Calculated properties

We ran RPBE on r2SCAN+rVV10 geometries on (001)-oriented polar orthorhombic Hf0.5Zr0.5O2 (space group Pca2_1) between short-circuited titanium-terminated TiN(111) electrodes (8 cation planes thick, ordered alloy, rock-salt TiN strained to fit the film, single domain, polarization counted from cubic fluorite, with Al in place of all the outermost cations and 1/2 O removed for each outermost cation at its top interface, polarized toward the top interface) (remark: not checked against measurements; an interface reacted) and found that its out-of-plane electric field E_film (negative if opposed to the polarization P) is -1.5 MV/cm.
When oxygen vacancy in amorphous InGaZnO4 (cooling rate 270 K/ps) (averaged over sites) is calculated with DD-PBE0 + transition-state theory with r2SCAN prefactors (remark: a learned potential made the glass; not checked against measurements; leaves out hops that are too fast for the theory, which lowers the mean), the log10(rate/s⁻¹) at T = 100 °C, vacancy migration by the lowest-barrier single hop, charge +2 is 3.8.
We ran ωB97M-V//ωB97X-D3(BJ) on the initial complex formed between Ga(CH3)3 and PH3 in the gas phase before protolytic cleavage to Ga(CH3)2(PH2) and CH4 (multiplicity = 1) (remark: not checked against measurements) and found that its enthalpy at 298 K with respect to the infinitely separated reactants is -27.6 kJ mol⁻¹.
We ran LAK ΔSCF on r2SCAN geometries on a Zn atom (with a share of the trapped electrons; neighbours O at 1.95, 2.01 and 2.07 Å; nearest metal Zn at 2.53 Å; 1.65 Å from the defect) at an O vacancy (charge 0; the missing O was bonded to 1 In and 3 Zn; nearest metals Zn at 1.5 Å, Zn at 1.7 Å, Zn at 1.8 Å, In at 2.8 Å and In at 2.9 Å) in In-Zn-O in the amorphous phase (In:Zn at. ratio 1:2) (remark: not checked against measurements; a learned potential made the glass) and found that its ΔEB(Zn 2p) with respect to the pristine-film Zn average is 0.07 eV.
We ran TASK on r2SCAN geometries on Bi-doped diamond (Fd-3m) with [Bi] = 2.8×10²¹ cm⁻³ (1.56 at.% on C sites) (periodically repeated neutral dopants, lattice constants fixed at the undoped r2SCAN values, no SOC) (remark: the same calculation in HSE06 missed its lab check; its carriers are neither clearly free nor bound) and found that its computed shift in bandgap energy from the undoped to the doped crystal (host-like band edges) is -0.509 eV.
When the etch step NF3(g) → F (on 1 Si) + NF2 (on 1 Ge) (NF3 breaking its N-F bond) on Si0.5Ge0.5(100)-p(2×2) buckled-dimer surface, no adsorbates (A_cell = 1.22 nm²) is calculated with transition-state theory on RPBE//r2SCAN+rVV10 (remark: not checked against measurements; one random arrangement of the alloy), the log base 10 of the number of barrier crossings per second per open site from the gas at 25 °C and 1 Torr is -3.8, the log base 10 of the number of barrier crossings per second per open site from the gas at 250 °C and 1 Torr is -1.1 and the log base 10 of the number of barrier crossings per second per open site from the gas at 600 °C and 1 Torr is 0.6.
When a complex of a C atom occupying an O lattice site and a Zr atom occupying a Hf lattice site in monoclinic hafnia in P21/c (charge +3, spin 1/2, on the O site with 3 Hf at a mean 2.08 Å, about C1 symmetry, nucleus: Zr with 6 O at 2.01 to 2.22 Å and 1 C at 2.63 Å, part of the defect, 2.63 Å from the atom with the most spin) is calculated with DD-PBE0 on HSE06 geometries (remark: the isotropic part is numerically unsure by about 3 MHz; the isotropic part lacks core polarization), the isotropic ⁹¹Zr HFCC is 3.79 MHz.
When a C atom (in C2H3O2; bonded to 2 O and C) of reacted acetic acid (split into C2H3O2 (on Zn) and H (on O)) on bare wurtzite ZnO(10-10) surface (at a coverage of 0.75/nm²) is calculated with PBEsol ΔSCF on r2SCAN+rVV10 geometries (remark: other products may be lower; less sure, as electrons probably drifted into a level that the hole pulls down), the C 1s core ionization energy (relative to the vacuum level of the surface with no adsorbate, calibrated using one experimental peak) is 293.45 eV.
When the reaction N-SiH2(NEt2)* + NH2 → N-SiH(NH2)(NEt2)* + H (ligand's substitution by a radical; following N-H* + SiH2(NEt2)2 → N-SiH2(NEt2)* + HNEt2; the grafted Si is bonded to one NH of the surface) on β-Si3N4(0001), surface coverage 6.0 NH2 nm⁻² and 6.0 NH nm⁻² (in-plane supercell area 1.50 nm²) is calculated with RPBE//r2SCAN+rVV10 (remark: not checked against measurements; a barrierless path may exist; a higher saddle may lie on the way; a lower path may exist), the TS energy vs. separated reactants is 0.24 eV and the reverse activation barrier measured from the adsorbed final state is 0.71 eV.
We ran hybrid DFT (HSE06) on Al on Zr's site next to Ta on Zr's site in monoclinic ZrO2 in P21/c (charge -1, spin 1/2, about C1 symmetry, nucleus: Ta with 7 O at 2.02 to 2.23 Å, part of the defect and with the most spin) (remark: transition-metal guests' couplings missed their lab check; much of the isotropic part may be the PAW potential's error; the PAW potential made test molecules' isotropic parts too large; the orbital term is left out, and may be large; the isotropic part lacks core polarization; in a test radical the isotropic part was over 25% off the all-electron value) and found that its isotropic hyperfine interaction parameter for tantalum-181 is -400 MHz.
When a complex of a F atom occupying an O lattice site and H in an interstitial position in cubic yttria (charge 0, C1 symmetry, local vibrational mode: the 3rd highest of 3) is calculated with DFT (r2SCAN), the mode kinetic energy fraction on the defect H is 0.95 and the vibration angle of the defect's H atom from a ⟨111⟩ direction is 10 °.
We ran DFT (r2SCAN) on B substituting for Si at the coincidence interface of Si-terminated NiSi2(111) with N-terminated TiN(111) (substituting for Si 2.0 Å from the interface plane, one solute atom per 0.88 nm², matched at 7:12 surface cells, rotated by 10.9°, TiN strained by -2.8% and -2.8%) (remark: not checked against measurements; an idealized interface, with no sites tried inside the TiN) and found that its E_seg relative to a substitutional site in bulk NiSi2 (negative if bound) is -0.80 eV.
When a surface Mg atom (bonded to 5 O; 1.1 Å below the adsorbate-free surface's top heavy atom) beside intact adsorbed SiH2Cl2 on OH-terminated MgO(111) with a bridging OH density of 13.1 nm⁻² (at a coverage of 1.09/nm²) is calculated with r2SCAN ΔSCF on r2SCAN+rVV10 geometries (remark: its lab check passed, but had no case like this; at best metastable, as a reacted form is lower; a bond of the surface opens), the Mg 2p3/2 chemical shift referenced to the substrate's own Mg 2p3/2 line is 0.37 eV, the Mg 2p3/2 XPS shift due to initial-state effects, measured from the substrate's own peak is 0.23 eV and the screening component of the substrate-referenced magnesium 2p3/2 binding-energy shift is 0.14 eV.
When the second TS of hydrolytic Si–O bond scission by H2O in aqueous Si(OH)F2-OSiH3 (a molecular model of SiO2) (no further explicit waters, etchant at 1 mol/L, associative path; at this point: Si-O breaks and H transfer) is calculated with ωB97M-V/SMD//B3LYP-D4, the Wiberg bond order (WBO) of the silicon–oxygen bond to the leaving group is 0.42, the IAO atomic charge at the Si centre is 2.01 e and the IAO charge on the leaving O is -0.96 e.
When an extra B atom in amorphous WN (mean over cells, no tunneling) is calculated with PBEsol + harmonic transition-state theory on rescaled r2SCAN geometries and vibrations (remark: not checked against measurements; a most stable site has a host atom moved to another place, and a lower one may have been missed; one hop may have a higher saddle; an unconverged hop may be higher; for H in metallic glasses such barriers are mostly above the measured ones; a learned potential made the glass; may be off by several orders of magnitude), the log10 diff. coeff. (m²/s) at 25 °C is -58.2, the log10 diff. coeff. (m²/s) at 100 °C is -47.8 and the log10 diff. coeff. (m²/s) at 400 °C is -29.4.
When the gas-phase reaction CH2CCHNCH2 → CH2CCH + CH2N is calculated with a collision-limit estimate on PBE0-D3(BJ) with Lindemann falloff (remark: not checked against measurements), the common logarithm of an upper bound to k in s⁻¹ at 300 °C, N2 bath gas at 100 Pa is -6.3.
When the reaction MoF* → Mo* + F* on Si-terminated Mo3Si(110) precovered with 14.8 Si per nm² (1.35 nm² cell) is calculated with RPBE//rev-vdW-DF2 (remark: the layer has a lower arrangement that the search missed; the barrier may be too high, as the path starts above the reactants' lowest state; the saddle has no imaginary mode on a rigid slab; the surface itself rearranges; a lower path, on which other bonds change too, may exist), the ΔETS relative to the clean surface (gas-phase reference for both) is -0.47 eV.
We ran hybrid DFT (HSE06) on an O atom (bonded to 2 Ga at 1.85 Å and 1 Zn at 1.92 Å; 2.8 Å from the defect's centre; 1.4 Å into the amorphous InGa3Zn2O8 from the interface) at interstitial O (charge -2; 0.8 Å into the amorphous InGa3Zn2O8 from the interface) in a stack of all-amorphous Al2O3-on-InGa3Zn2O8 stack (remark: one small model of the interface; includes a wider rearrangement of the stack; atoms move off their sites) and found that its oxygen partial atomic charge (IAO scheme, ground state) is -0.95 e.
When diffusion of the pair of substitutional Mn and a vacancy on Ni sites along the Σ5 (310)[001] symmetric tilt grain boundary in CsCl-type NiAl is calculated with DFT (PBEsol) (remark: not checked against measurements), the ΔE_seg (reference: same defect in bulk NiAl, negative = segregation favored) is -0.58 eV.
We ran RPBE//rev-vdW-DF2 on the decomposition of SiCl2F* into SiCl2* and F* over Si/Ti-terminated TiSi2(131) in the C54 phase (lattice constants ordered a < b < c) (remark: not checked against measurements) and found that its reaction energy with each species adsorbed separately is -0.85 eV.
We ran TASK on V_O near the m-HfO2(001)/a-SiO2 interface (at a depth of 2.0 Å in amorphous SiO2 from interface 1) (remark: one site in one model; a metastable level in HSE06; a nearby site is lower; a lower state of another sort isn't counted; the same calculation in HSE06 missed its lab check) and found that its E(+1/0) − Ev, m-HfO2 is 3.19 eV.
When an Au atom occupying a Si lattice site in 4H-silicon carbide (4H polytype, charge -1, spin 1, on the hexagonal site of Si, about Cs symmetry, nucleus: C with 3 Si at 1.83 to 1.84 Å and 1 Au at 2.14 Å, 2.14 Å from the atom with the most spin, mean of 2 alike) is calculated with r2SCAN on HSE06 geometries (remark: the ground state is unsure; in a test radical the isotropic part was over 25% off the all-electron value), the A_iso(¹³C) is 30.0 MHz and the axial component b of the carbon-13 hyperfine tensor (A∥ = a + 2b) is 15.2 MHz.
We ran RPBE on interfacial F at coincident Ru(0001)/3C-SiC(111) (Si-terminated) (1 solute per 0.76 nm², 4:3 surface unit cell match, twist angle 30°, SiC strain 1.4% and 1.4%) (remark: the same calculation in r2SCAN missed its lab check; an idealized interface, with no sites tried inside the SiC) and found that its Rice-Wang change in cleavage work per impurity atom (negative when embrittling), impurity left on the Ru side of the cleaved interface is -2.05 eV.
When gaseous NbOF (name: fluorooxoniobium) is calculated with binary-encounter-Bethe (BEB) theory on G0W0 levels//ωB97X-D3(BJ) (remark: not checked against measurements), the total ionization cross section at an incident electron energy of 8 eV is 0.00359 Å², the total ionization cross section at an incident electron energy of 10 eV is 0.382 Å², the total ionization cross section at an incident electron energy of 12 eV is 0.767 Å², the total ionization cross section at an incident electron energy of 15 eV is 1.66 Å², the total ionization cross section at an incident electron energy of 20 eV is 3.36 Å² and the total ionization cross section at an incident electron energy of 30 eV is 5.51 Å².
When an ordered monolayer of the sulfonic acid C4H10O3S (R-SO3H → RSO3* + ½ H2, R = butyl) on bare Ni(111) surface (4.81 × 10¹⁴ molecules/cm², 1 per cell) is calculated with rev-vdW-DF2 (remark: this kind of calculation missed its lab check; such changes were mostly too negative), the WF shift vs. uncoated substrate is -0.66 eV.
When the recoil ejection of SiF from the surface of F-modified Cl-Si(111) (originally one Cl on each top Si, 2.6 F/nm² in place of Cl) (recoil: 7.731 eV to whole SiF, direction: outward normal, Si-Si bonds to surface: 3, depth of group's Si below highest atom: 2.06 Å, cell: 1.15 nm², temperature: 0 K, one trajectory) is calculated with r2SCAN molecular dynamics, the surface-normal KE of SiF at 9.38 fs is 6.81 eV, the surface-normal KE of SiF at 19.9 fs is 4.70 eV, the surface-normal KE of SiF at 33.34 fs is 2.69 eV, the surface-normal KE of SiF at 49.5 fs is 2.04 eV, the surface-normal KE of SiF at 67.37 fs is 1.65 eV and the surface-normal KE of SiF at 86.85 fs is 1.32 eV.
We ran DFT (PBEsol) on W_3 on NH-terminated TiN(111), NH filling every site of the next N layer (unreacted adsorbed state) (remark: the same calculation in r2SCAN+rVV10 missed its lab check; rests on an intact structure that is metastable against reacting with the surface; an idealized termination) and found that its energy of the heaped or upright form relative to the flat-lying form is 0.10 eV.
We ran DFT (r2SCAN) on iridium oxide in P42/mnm (rutile-type, [001] shear of (110) planes, otherwise stress-free) (remark: past the first instability in r2SCAN) and found that its Ir-O bond length (most elongated bond of this type) under a shear strain of 31.5% is 2.144 Å, its Ir-O bond length (most elongated bond of this type) under a shear strain of 33.9% is 2.187 Å, its Ir-O bond length (most elongated bond of this type) under a shear strain of 35% is 2.213 Å, its Ir-O bond length (most elongated bond of this type) under a shear strain of 36.8% is 2.265 Å and its Ir-O bond length (most elongated bond of this type) under a shear strain of 38.5% is 3.125 Å.
We ran transition-state theory with Eckart tunneling on PW6B95-D3(BJ)//ωB97X-D3(BJ) on the gas-phase reaction MoOCl4 + SiCl(OSiH3)3 → Mo(OSi(OSiH3)3)Cl5 (second reactant: a molecular model of a chloride; surface modeled: silica) (remark: not checked against measurements) and found that its base-10 logarithm of the limiting high-pressure rate constant k∞ in cm³ molecule⁻¹ s⁻¹ at 100 °C is -31.1, its base-10 logarithm of the limiting high-pressure rate constant k∞ in cm³ molecule⁻¹ s⁻¹ at 200 °C is -28.0, its base-10 logarithm of the limiting high-pressure rate constant k∞ in cm³ molecule⁻¹ s⁻¹ at 300 °C is -26.0 and its base-10 logarithm of the limiting high-pressure rate constant k∞ in cm³ molecule⁻¹ s⁻¹ at 400 °C is -24.6.
When AlTi2N in P63/mmc (MAX-phase structure under uniaxial tensile stress along [0001], lateral and shear stresses relaxed to zero) is calculated with RPBE (remark: the same calculation in r2SCAN missed its lab check), the ideal tensile strength (ITS, first local maximum in true stress) is 26.8 GPa.
When EtSH adsorbed on hydroxylated α-Al2O3(1-102), with 4.1 terminal OH and 4.1 bridging OH per nm² (intact molecule, surface coverage 0.82 nm^-2) is calculated with r2SCAN+rVV10 (remark: at best metastable, as a reacted form is lower in r2SCAN+rVV10), the E_def(surface) is 0.57 eV, the adsorbate deformation energy is 0.21 eV, the interaction energy of the strained adsorbate and surface in the distortion/interaction analysis is -1.97 eV and the non-local van der Waals contribution to the adsorption energy is -0.34 eV.
We ran r2SCAN ΔSCF on HSE06 geometries on an O atom (bonded to 1 H at 0.97 Å and 1 Sn at 1.96 Å with an angle of 109°; bonded to the added H and Sn; 1.1 Å into the amorphous InGaZnO4 from the interface) at Sn on Ga's site with added H (charge +2; 1.1 Å into the amorphous InGaZnO4 from the interface) in a stack of all-amorphous Al2O3-on-InGaZnO4 stack (remark: atoms' shifts narrowly missed their lab check; one small model of the interface; includes a wider rearrangement of the stack) and found that its O 1s core-level shift relative to the same atom in the defect-free structure is 1.35 eV.